Calculated properties

Ruddlesden–Popper KLaTiO4, temp. 300 K; DFT (r2SCAN); phonon thermal conductivity in the a direction inside one 100 nm grain 3.8 W/m-K; b-axis κph within one 100 nm crystallite 3.8 W/m-K; κL along c in a single 100 nm grain 1.0 W/m-K
Cu3Cr8SnS16 [No. 160], temp. 600 K; DFT (r2SCAN) (remark: metallic, and in good metals electrons carry most of the heat; the lattice part leaves out scattering by electrons, so may be too high); phonon thermal conductivity in the a direction inside one 100 nm grain 3.3 W/m-K; b-axis κph within one 100 nm crystallite 3.3 W/m-K; κL along c in a single 100 nm grain 3.2 W/m-K
KZn4Sb3O12 [No. 146], temp. 300 K; DFT (r2SCAN); phonon thermal conductivity in the a direction inside one 100 nm grain 2.8 W/m-K; b-axis κph within one 100 nm crystallite 2.8 W/m-K; κL along c in a single 100 nm grain 3.3 W/m-K
Hf2ZrNi4Sb4 [I-42m], at 600 K; DFT (r2SCAN); phonon thermal conductivity in the a direction inside one 100 nm grain 2.9 W/m-K; b-axis κph within one 100 nm crystallite 2.9 W/m-K; κL along c in a single 100 nm grain 2.6 W/m-K
CsAuS3 [No. 15], temp. 300 K; r2SCAN+rVV10; phonon thermal conductivity in the a direction inside one 100 nm grain 1.2 W/m-K; b-axis κph within one 100 nm crystallite 0.37 W/m-K; κL along c in a single 100 nm grain 0.80 W/m-K
Mg30ZnFeO32 [No. 123], temp. 300 K; r2SCAN+U; phonon thermal conductivity in the a direction inside one 100 nm grain 11 W/m-K; b-axis κph within one 100 nm crystallite 11 W/m-K; κL along c in a single 100 nm grain 12 W/m-K
ZnIn2Te2S2 [P1], at 600 K; r2SCAN+rVV10; phonon thermal conductivity in the a direction inside one 100 nm grain 1.3 W/m-K; b-axis κph within one 100 nm crystallite 1.6 W/m-K; κL along c in a single 100 nm grain 1.8 W/m-K
In2O(PO4) [No. 2], temp. 300 K; DFT (r2SCAN); phonon thermal conductivity in the a direction inside one 100 nm grain 2.6 W/m-K; b-axis κph within one 100 nm crystallite 3.2 W/m-K; κL along c in a single 100 nm grain 2.2 W/m-K
BiRuO4 [No. 7], temp. 600 K; DFT (r2SCAN); phonon thermal conductivity in the a direction inside one 100 nm grain 1.1 W/m-K; b-axis κph within one 100 nm crystallite 1.3 W/m-K; κL along c in a single 100 nm grain 1.9 W/m-K
Sr3Mn2TiO9 [P-3m1], at 300 K; r2SCAN+U; phonon thermal conductivity in the a direction inside one 100 nm grain 6.5 W/m-K; b-axis κph within one 100 nm crystallite 6.5 W/m-K; κL along c in a single 100 nm grain 6.1 W/m-K
KAlTe2 [No. 140], temp. 300 K; r2SCAN+rVV10; phonon thermal conductivity in the a direction inside one 100 nm grain 0.91 W/m-K; b-axis κph within one 100 nm crystallite 0.91 W/m-K; κL along c in a single 100 nm grain 3.7 W/m-K
Ba2Fe2OSe2F2 [No. 139], temp. 300 K; DFT (r2SCAN); phonon thermal conductivity in the a direction inside one 100 nm grain 3.1 W/m-K; b-axis κph within one 100 nm crystallite 3.1 W/m-K; κL along c in a single 100 nm grain 1.4 W/m-K
Ba2Lu2O5 [No. 46], temp. 600 K; DFT (r2SCAN); phonon thermal conductivity in the a direction inside one 100 nm grain 1.2 W/m-K; b-axis κph within one 100 nm crystallite 1.2 W/m-K; κL along c in a single 100 nm grain 1.2 W/m-K
CuIn3P2Te2 [No. 115], temp. 300 K; r2SCAN+rVV10; phonon thermal conductivity in the a direction inside one 100 nm grain 5.9 W/m-K; b-axis κph within one 100 nm crystallite 5.9 W/m-K; κL along c in a single 100 nm grain 2.9 W/m-K
SrSc2F8 [No. 12], temp. 300 K; DFT (r2SCAN); phonon thermal conductivity in the a direction inside one 100 nm grain 3.1 W/m-K; b-axis κph within one 100 nm crystallite 2.4 W/m-K; κL along c in a single 100 nm grain 3.1 W/m-K
CuPtO2 [No. 53], temp. 600 K; DFT (r2SCAN); phonon thermal conductivity in the a direction inside one 100 nm grain 12 W/m-K; b-axis κph within one 100 nm crystallite 8.5 W/m-K; κL along c in a single 100 nm grain 12 W/m-K
FeVSbO6 [No. 102], temp. 600 K; r2SCAN+U; phonon thermal conductivity in the a direction inside one 100 nm grain 5.0 W/m-K; b-axis κph within one 100 nm crystallite 5.0 W/m-K; κL along c in a single 100 nm grain 5.3 W/m-K
Al2Se2S [No. 109], temp. 300 K; r2SCAN+rVV10; phonon thermal conductivity in the a direction inside one 100 nm grain 2.6 W/m-K; b-axis κph within one 100 nm crystallite 2.6 W/m-K; κL along c in a single 100 nm grain 1.8 W/m-K
PuBr3-type neodymium(III) bromide, temp. 300 K; r2SCAN+rVV10; phonon thermal conductivity in the a direction inside one 100 nm grain 2.3 W/m-K; b-axis κph within one 100 nm crystallite 0.43 W/m-K; κL along c in a single 100 nm grain 2.1 W/m-K
CsGdSiS4 [P212121], at 600 K; r2SCAN+rVV10; phonon thermal conductivity in the a direction inside one 100 nm grain 0.52 W/m-K; b-axis κph within one 100 nm crystallite 0.74 W/m-K; κL along c in a single 100 nm grain 0.28 W/m-K
Sr3Ga4O9 [P-1], at 300 K; DFT (r2SCAN); phonon thermal conductivity in the a direction inside one 100 nm grain 1.5 W/m-K; b-axis κph within one 100 nm crystallite 1.8 W/m-K; κL along c in a single 100 nm grain 1.8 W/m-K
Gd2GeO5 [C2/c], at 300 K; DFT (r2SCAN); phonon thermal conductivity in the a direction inside one 100 nm grain 1.9 W/m-K; b-axis κph within one 100 nm crystallite 2.0 W/m-K; κL along c in a single 100 nm grain 2.0 W/m-K
LiSr2CoN2 [No. 136], temp. 300 K; DFT (r2SCAN); phonon thermal conductivity in the a direction inside one 100 nm grain 6.9 W/m-K; b-axis κph within one 100 nm crystallite 6.9 W/m-K; κL along c in a single 100 nm grain 4.3 W/m-K
FeAl2Se3S [No. 1], temp. 300 K; DFT (r2SCAN); phonon thermal conductivity in the a direction inside one 100 nm grain 3.2 W/m-K; b-axis κph within one 100 nm crystallite 3.4 W/m-K; κL along c in a single 100 nm grain 3.9 W/m-K